Calculated properties

We ran HSE06 hybrid DFT on a Cu–Mg defect pair (CuZn–MgZn) in wurtzite ZnO in P63mc, No. 186 (charge 0, spin 1/2, about C1 symmetry, nucleus: Zn with 4 O at 1.96 to 1.99 Å, 3.17 Å from the atom with the most spin) (remark: the isotropic part lacks core polarization) and found that its principal component of A(⁶⁷Zn) with the smallest absolute value is -1.66 MHz, its ⁶⁷Zn principal hyperfine coupling constant (intermediate in magnitude) is -1.86 MHz and its ⁶⁷Zn principal hyperfine coupling constant (largest in magnitude) is -2.36 MHz. When a Nb–Zn defect pair (NbSn–ZnSn) in rutile SnO2 (charge +1, spin 1, about C1 symmetry, nucleus: Zn with 4 O at 1.93 to 2.22 Å, part of the defect, 2.32 Å from the atom with the most spin) is calculated with HSE06 hybrid DFT (remark: the isotropic part lacks core polarization), the principal component of A(⁶⁷Zn) with the smallest absolute value is -6.16 MHz, the ⁶⁷Zn principal hyperfine coupling constant (intermediate in magnitude) is -7.05 MHz and the ⁶⁷Zn principal hyperfine coupling constant (largest in magnitude) is -7.42 MHz.